First-principles data

Task: estimate the r2SCAN result for ScBi₃O₄Se₂ (Amm2, No. 38) (remark: doubtful: it includes the strain energy of another functional's geometry).
Answer: energy of mixing from Bi2O2Se and Sc2O2Se in the I4/mmm structure 28.49 meV/atom